DFT results

Within TPSS, TiSn3S4Te2Se2 (C2/m) (remark: doubtful: it includes the strain energy of another functional's geometry) is found to have a TiSn3S4Te4–TiSn3S4Se4 mixing energy (C2/m endmembers as reference) of -2.772 meV per atom.